Simulation summary

Gd2Si2O7 (C2/m), 600 K by r²SCAN -> third- to second-order force ratio F3/F2 in percent at classical thermal displacements 19, 100 × τ_4ph⁻¹/τ_total⁻¹ for heat-carrying modes 25, percent of lattice heat conduction due to interband phonon tunneling 15
GaAl2N3 (Cm), 300 K by r²SCAN -> third- to second-order force ratio F3/F2 in percent at classical thermal displacements 12, 100 × τ_4ph⁻¹/τ_total⁻¹ for heat-carrying modes 2, percent of lattice heat conduction due to interband phonon tunneling 0.00
BiSnSbO6 (P-31c), at 300 K by r²SCAN -> third- to second-order force ratio F3/F2 in percent at classical thermal displacements 14, 100 × τ_4ph⁻¹/τ_total⁻¹ for heat-carrying modes 8, percent of lattice heat conduction due to interband phonon tunneling 7
V4O7F5 (P1), 600 K by r2SCAN+U -> third- to second-order force ratio F3/F2 in percent at classical thermal displacements 22, 100 × τ_4ph⁻¹/τ_total⁻¹ for heat-carrying modes 18, percent of lattice heat conduction due to interband phonon tunneling 41